r2SCAN+rVV10 shifted to the HSE06 gap run on I5 In4 Na1 [I4/m, no. 87] finished: ordinary-ray index of refraction at a wavelength of 589 nm = 2.91, RI at 589 nm (along c) = 3.12